## C5N4 (R3c)
r²SCAN+rVV10 results
ρ: 1.55 g/cm3
decomposition energy (negative if stable): 760 meV atom⁻¹
atomisation energy per atom: 5.68 eV per atom